Calculated properties

the reaction CHCNC* → CHC* + CN* on Ru(10-15) by rev-vdW-DF2 (remark: not checked against measurements) => ΔE_rxn (species adsorbed separately) -1.74 eV
decomposition of the NH adsorbate to H and N adatoms on molybdenum (321) by rev-vdW-DF2 (remark: not checked against measurements) => ΔE_rxn (species adsorbed separately) -0.26 eV